Calculated properties

* monoclinic Al2AuZr2 (C2/m, No. 12): DFT (r2SCAN) CIE 1976 lightness 75, CIELAB a* (+ red, − green) 3, b* value 3, colour coordinate C* (CIELAB) 5
* hexagonal Al3Au2PdHf3 (P-62m, No. 189): DFT (r2SCAN) CIE 1976 lightness 76, CIELAB a* (+ red, − green) 2, b* value -2, colour coordinate C* (CIELAB) 3
* ScHfGa2 (P4/mmm): DFT (r2SCAN) CIE 1976 lightness 76, CIELAB a* (+ red, − green) -1, b* value 2, colour coordinate C* (CIELAB) 2
* orthorhombic AlZn2Y2 (Immm, No. 71): DFT (r2SCAN) CIE 1976 lightness 80, CIELAB a* (+ red, − green) 1, b* value 9, colour coordinate C* (CIELAB) 9